1. gaseous HfF4(PMe3)⁻, doublet, anion of: tetrafluoro(trimethylphosphine)hafnium: ωB97X-D3(BJ) (remark: the ion is at best metastable) maximum F-Hf-P angle 161 °